When the decomposition of HCOOH* to COOH* + H* over Rh(111) in the presence of coadsorbed cyclopentadienyl (Cp) at 1.9 nm⁻² (lateral cell area: 1.57 nm²) is calculated with harmonic transition-state theory on RPBE//rev-vdW-DF2 (remark: an adsorbed state may be short-lived), the log10(k1/s⁻¹), forward step, T = 200 °C is 7.0, the log10(k1/s⁻¹), forward step, T = 300 °C is 8.0 and the log10(k1/s⁻¹), forward step, T = 400 °C is 8.7. When an isolated Ag adatom on strained Ir(111) (in-plane εxx = εyy = −1.5%) is calculated with DFT-PBEsol (remark: the same calculation in r2SCAN+rVV10 missed its lab check on metal adatoms), the E_ads (vs. isolated atom, negative = bound) is -2.830 eV. We ran ωB97M-V/SMD//B3LYP-D4 on the Si–O bond-breaking reaction of HF with the tin silicate cluster SiF3-OSn(OH)3 in water (3 additional explicit H₂O, etchant at 1 mol L⁻¹, associative reaction path) (remark: this method missed its lab check; the metal has fewer neighbors than in many solids, so may react far more easily than its film; the metal may hold too few waters; forms with a further bridge, which can be much lower, were left out) and found that its gas-phase electronic component of the free-energy barrier at 25 °C is 31.4 kJ/mol, its implicit solvation term in ΔG‡ (25 °C) is 0.4 kJ/mol, its ZPE correction to the activation free energy at 25 °C is -2.6 kJ/mol, its thermal enthalpy part of the Gibbs energy barrier at 25 °C is 0.2 kJ/mol and its −TΔS‡ at 25 °C is -1.8 kJ/mol. We ran RPBE on rescaled r2SCAN geometries on a free-standing 3.1 nm thick (111) film of TiSi2 (Fddd) (with a the shortest axis and c the longest, 50 atomic layers, both faces Si-terminated and cut 0.28 Å above the next Si layer, 300 K, current along [10-1]) (remark: not checked against measurements; partly reconstructed from the ideal cut) and found that its Sharvin conductance per unit width with EF shifted by -0.2 eV is 19.6 G₀/nm, its Sharvin conductance per unit width with EF shifted by -0.1 eV is 19.0 G₀/nm, its Sharvin conductance per unit width with EF shifted by +0.1 eV is 15.4 G₀/nm and its Sharvin conductance per unit width with EF shifted by +0.2 eV is 14.0 G₀/nm. We ran r2SCAN+rVV10 on the band of the Si-N stretch of NH2 bonded to Si (mixed with the motion of the slab's own bonds; the lower in wavenumber of 2 such; one mode per cell) at the reacting site after the step Ru(chd)(CO)3 → Ru(chd)(CO)2* + CO (chd = 1,3-cyclohexadiene) on (0001) face of beta-Si3N4 carrying 6.0 NH2 sites and 6.0 NH sites per nm² (A_cell = 1.5 nm²) (remark: the product may have lower forms) and found that its mean length of the bonds involved in the stretch is 1.746 Å, its Cartesian interatomic force constant along the bond is 18.1 eV/Å² and its portion of the band attributable to the stated motion is 77 %. When a vacant O site near the interface between SiO2 and relaxed Si0.25Ge0.75(001) (molecular O2 reference state, Fermi level at Ev of Si0.25Ge0.75, site bonded to 2 Si lying 4.0 Å into amorphous SiO2 from interface 1) is calculated with HISS (remark: one site in one model; not converged with the cell's size; not checked against measurements), the ΔHf (q = +2) is 9.18 eV. When antipolar orthorhombic (Pbca) ZrO2 with Tm on 12.5% of the cation sites and compensating vacancies on 3.12% of the O sites (stress-free, one quasi-random Zr28Tm4O62 cell) is calculated with HSE06 on r2SCAN+rVV10 geometries (remark: not checked against measurements; 4f levels left out), the calculated energy gap (counting any defect levels) is 5.31 eV. When loss of the last ligand from Al(N(CH3)3)* to form Al* and N(CH3)3* on Pt(111) is calculated with RPBE//rev-vdW-DF2, the transition-state energy relative to the adsorbed reactant is 1.52 eV. We ran DFT-r2SCAN on a native oxygen interstitial complexed with hydrogen at an interstitial site in monoclinic gallium sesquioxide (overall spin moment 1 μB when the defect charge is 0, 0 μB when it is -1, metastable arrangement when it is 0) (remark: one charge is never the lowest (negative U); from an extrapolated curve; such values missed their lab check) and found that its Franck–Condon shift dFC in charge state 0, from the geometry of charge state -1 is 1.05 eV and its Huang–Rhys factor in charge state 0, starting from the geometry of charge state -1 is 38. We ran DD-PBE0 on HSE06 geometries on a vacancy on the magnesium sublattice complexed with magnesium-site lithium in magnesium monoxide (charge 0, spin 1/2, about C2v symmetry, nucleus: Li with 6 O at 1.90 to 2.23 Å, part of the defect, 2.07 Å from the atom with the most spin) and found that its a_iso(⁷Li) is -8.28 MHz, its ⁷Li dipolar hyperfine coupling T (A∥ = a_iso + 2T) is 2.65 MHz, its nuclear quadrupole coupling constant of lithium-7 is 0.12 MHz and its site spin magnetisation (Voronoi-cell integration) is 0.005 electrons. We ran optB86b-vdW on r2SCAN geometries on dissolved Cd in W (Im-3m) (remark: the same calculation in r2SCAN missed its lab check on differences between solutes) and found that its equilibrium activation energy for diffusion by the vacancy mechanism, relative to its most stable site is 4.56 eV. When interstitial Cl in amorphous In-Ga-Zn oxide (In:Ga:Zn = 1:1:2) (mean over sites) is calculated with DFT-r2SCAN (remark: a learned potential made the glass; not checked against measurements; a lower hop is often missed; one hop doesn't show how mobile it is), the lowest Cl hopping barrier, q = -1 is 1.49 eV. When the intermediate in the aqueous cleavage of the Si-N bond of Si(CH3)2(NH2)-NHSiH3 (a cluster model of SiCN) by OH⁻ with N(CH3)4⁺ (3 further explicit waters, etchant at 1 mol/L, its parts already together, associative path; at this point: adduct) is calculated with B3LYP-D4/C-PCM, the Si–N_LG distance (LG: leaving group) is 1.772 Å, the Si-O bond length (entering group) is 2.006 Å and the new bond–leaving group bond angle is 83 deg. When Se substituted for the threefold-coordinated N of a dangling bond backed by three Ga, near the interface of Si3N4 with the polar faces of GaN (1.0 Å into the GaN from its (000-1) nitrogen-face interface with Si3N4 (interface 2)) is calculated with DFT-HSE06 (remark: one site in one model), the net spin magnetic moment in charge state +1 is 1 Bohr magnetons, the shortest bond distance from the Se atom, to a neighbouring Ga, charge state +1 is 2.316 Å, the atomic charge of Se in the intrinsic atomic orbital basis, charge state +1 is 0.02 e and the Hirshfeld spin population of the most spin-polarized atom, N, charge state +1 is 0.55 Bohr magnetons. We ran harmonic transition-state theory on rev-vdW-DF2 on Si3H8(a) → SiH3SiHSiH3(a) + H(a) on Si-terminated NiSi2(111) predosed to a coverage of 15.6 Ni atoms/nm² (lateral cell area: 1.15 nm²) (remark: this method missed its lab check on clean surfaces' barriers; the surface itself rearranges; an adsorbate has partly split; an adsorbed state may be short-lived; the barrier may be far too high, as the path may not begin at the reactant's lowest pose) and found that its log10 kb (s⁻¹ per site, unit coverages) at 300 °C is 13.1. When the V_W–P complex in tetragonal tungsten silicide (I4/mmm) (P adjacent to 7 Si and 1 W, including the cost of creating the W vacancy, relative to gas-phase P2 and pure tungsten) is calculated with r2SCAN+rVV10 on rescaled r2SCAN geometries (remark: not checked against measurements; vacancy energies converge slowly with the cell's size in this crystal), the dissolution energy neglecting zero-point vibrations is 4.31 eV and the solution energy with zero-point vibrational energy (ZPVE) evaluated at the r2SCAN level is 4.34 eV. We ran HSE06 ΔSCF on r2SCAN+rVV10 geometries on a C atom (in a molecule with no bond to the surface; bonded to 2 H and 2 C; one of 2 alike) of intact adsorbed Ru(EtCp)2 on (-111)-oriented monoclinic HfO2 after surface hydroxylation (2.3 × 10¹⁴ terminal and 2.3 × 10¹⁴ bridging OH groups/cm²) (coverage 0.76 × 10¹⁴ cm⁻²) (remark: its lab check passed, but had no case like this) and found that its C 1s binding energy (referenced to the vacuum level of the adsorbate-free surface, calibrated to one measured line) is 290.22 eV. We ran r2SCAN on r2SCAN+rVV10 geometries on a surface Ti atom (bonded to 5 N, and to Cl of the adsorbate; level with the adsorbate-free surface's top heavy atom; one of 3 alike) beside reacted GaCl3 (split into ClGa (on Ti) and 2 × Cl (on Ti)) on pristine TiN (100) facet (coverage 0.86 × 10¹⁴ cm⁻²) (remark: other products may be lower) and found that its Bader atomic charge q(Ti) in the electronic ground state is 1.91 e, its Bader charge of Ti with the core hole (hole charge included) is 1.53 e and its peak-to-peak variation of the initial-state titanium 2p3/2 shift among like atoms is 0.08 eV. When the reaction CH3C(CH)CH3* → CH3C(C)CH3* + H* on Al/Ru-terminated RuAl(110) is calculated with r2SCAN+rVV10//rev-vdW-DF2 (remark: the same calculation in rev-vdW-DF2 missed its lab check; the slab's lower magnetic state isn't used), the transition-state energy relative to the adsorbed reactant is 0.25 eV. When a ferroelectric Pca2_1 ZrO2(001) film sandwiched between Mo(110) electrodes under short-circuit conditions (8 cation planes thick, bcc Mo strained to fit the film, abrupt single-domain model, polarization counted from cubic fluorite, with 1/2 O added and 1/2 H added for each outermost cation at its top interface, at the top electrode) is calculated with r2SCAN+rVV10 (remark: this method missed its lab check; includes any change in the interface's bonding), the change in electron Schottky barrier height on polarization reversal (P away from minus toward the electrode) is -0.08 eV and the effective interfacial screening length is -0.007 Å. When an O atom (neighbours Zn at 1.94 Å (which has 5 O), Zn at 1.94 Å (4 O), In at 2.15 Å (6 O), In at 2.28 Å (5 O)) in amorphous In-Ga-Zn-O (In:Ga:Zn = 2:1:3) (pristine structure from quench run 4, 1 eV line broadening, absolute energy scale set by the measured peak of ZnO) is calculated with r2SCAN with a full core hole (remark: not checked against measurements; a learned potential made the glass), the O K-edge absorption intensity at the top of peak 1 of 2 (as a cross section) is 0.79 Mb and the oxygen K-edge photoabsorption cross section at peak 2 of 2 is 0.93 Mb. When a C atom (in C2H6AlO; bonded to 2 H, C and Al) of the adsorbed product of the step O-AlEt2* + H2O → O-AlEt(OH)* + C2H6 (earlier: AlEt3 monomer binds at O-H and loses Et as C2H6) on hydroxylated hexagonal La2O3(0001) with a surface OH concentration of 10.0 × 10¹⁴ cm⁻² (coverage 0.83 × 10¹⁴ cm⁻²) is calculated with HSE06 ΔSCF on r2SCAN+rVV10 geometries (remark: its lab check passed, but had no case like this; one of several forms of this termination; the surface is metastable, as it has a lower form; the product may have lower forms; a little less sure, as it converged slowly), the C 1s binding energy (referenced to the vacuum level of the adsorbate-free surface, calibrated to one measured line) is 287.91 eV. When the band of the antisymmetric deformation of CH3 bonded to Ge (2 modes per cell) at the reacting site after the step GeH3CH3(g) → GeH2CH3* + H* (at the two atoms of one dimer (bare Si and bare Si)) on bare Si(001)-2×1 (A_cell = 2.4 nm²) is calculated with DFT-PBEsol (remark: the product may have lower forms), the intensity-weighted average harmonic wavenumber is 1381 cm^-1. When N on P's site next to S on P's site in zinc-blende GaP (F-43m) (charge 0, spin 1/2, about Cs symmetry, nucleus: S with 4 Ga at 2.40 to 2.59 Å, part of the defect, 2.59 Å from the atom with the most spin) is calculated with DFT-HSE06 (remark: this charge is never the stable one; the isotropic part lacks core polarization), the smallest-magnitude principal value of the ³³S hyperfine tensor is 82.6 MHz, the ³³S A-tensor eigenvalue with the middle absolute value is 85.1 MHz and the sulfur-33 hyperfine interaction principal value of greatest magnitude is 91.0 MHz.